DFT results

| Crystal | Space group | Case | Functional | Remark | Smallest ruthenium–silicon separation at maximum stress between atoms that were neighbours at zero strain [Å] | Maximum Ru–Si bond length at peak stress (bonds as defined in the unstrained crystal) [Å] | Shortest interatomic distance d(Ru–Ru) at the highest stress for pairs that were neighbours before straining [Å] | max. Ru-Ru interatomic distance at max. stress (zero-strain neighbor list) [Å] | Shortest interatomic distance d(Si–Si) at the highest stress for pairs that were neighbours before straining [Å] | max. Si-Si interatomic distance at max. stress (zero-strain neighbor list) [Å] |
|---|---|---|---|---|---|---|---|---|---|---|
| RuSi | Pm-3m | (110)[001] shear superimposed on a constant hydrostatic tensile stress of 2 GPa, other stress components relaxed, stress and strain relative to the hydrostatic state | r²SCAN | past the first instability in r2SCAN | 2.4 | 3.03 | 2.98 | 3.03 | 2.98 | 3.03 |